First-principles data

## Al(CH3CH(CH2)CH3)(CH2CHCH2) adsorbed on Al/Co-terminated CoAl(110)
rev-vdW-DF2 results
remark: this method missed its lab check
formation energy referenced to solid Al and gas-phase CH4 and H2: 3.05 eV

## N_O in low-density a-InGaZnO4 (4.75 g/cm³), at an O site originally bonded to Ga at 1.84 Å, In at 2.04 Å, In at 2.11 Å, Fermi level at the conduction band minimum, against ½N2 and ½O2
HSE06 results
remark: a learned potential made the glass; not checked against measurements, and a related check on crystals missed; one site in one model
formation energy in charge state +1: 6.33 eV
formation energy in charge state -1: 4.05 eV

## AlH adsorbed on Ru(0001)
rev-vdW-DF2 results
remark: this method missed its lab check
formation energy relative to Al(s) and H2(g): -1.24 eV

## CHCHCHCCCHO adsorbed on Rh(211)
RPBE//rev-vdW-DF2 results
remark: the same calculation in rev-vdW-DF2 missed its lab check
ΔE_form with CH4, H2O and H2 gases as the energy reference: 8.66 eV